Within r2SCAN+D3(BJ), TeO2Cl2 (Fdd2) is found to have a volume per atom of 24.1 Å^3/atom.
Within optB88-vdW, Ge2H4O2SSe (Pc, No. 7) (at 2 GPa) is found to have a directionally averaged hole effective mass (harmonic mean) of 1.067 m_0.
PtLa2As2 (P63/mmc, No. 194) (+3% biaxial strain in the (0001) plane) was studied in PET-OMAD-S (machine-learned potential), where its volume per atom equals 25.0 Å^3/atom.
W3TaS8 (P-6m2, No. 187) was studied in DFT-HSE06 (remark: doubtful), where its mean density of states in a window of roughly ±0.4 eV centred on E_F equals 0.136 states/eV per atom.